{"compound": "initially bare Ge(100), with buckled dimers (p(2×2)), after adsorbing 0.8 HF per nm²", "system": "1.28 nm² cell", "method": "r2SCAN+rVV10", "remark": "from a provisional projection", "bond-averaged F-Ge ICOHP for added F atoms with Ge coordination number 1 [eV]": -6.67, "mean ICOBI per F–Ge bond, added F with 1 Ge neighbors": 0.66}